Computed values

Calculations on InAlO (Imma) with r²SCAN yield a formation energy of -1.1 eV per atom.

Calculations on Sc2Rh5AlB2 (P4/mmm) with r²SCAN yield a computed VBM–CBM gap of 0.0 eV.